According to r2SCAN+D3(BJ), a 2D sheet of gallium selenide (GaSe) (parallel-stacked bilayer, Se on top of Ga) has an ionization potential of 5.70 eV. According to PBE+D3(BJ), a 2D sheet of hafnium selenide (HfSe2) has an ionization potential of 5.47 eV.